DFT results

Fe3C (R-3c, #167) by DFT (r2SCAN) → largest atomic magnetic moment 2.31 μB, magnetisation μ_0M 1.99 T, magnitude of the spin polarization at the Fermi level 55 %, magnetic energy difference ΔE = E_other − E_FM (lowest-energy other order) 79 meV per magnetic atom [measured: Fe3C (cementite, Pnma): saturation magnetisation = 1.24 T]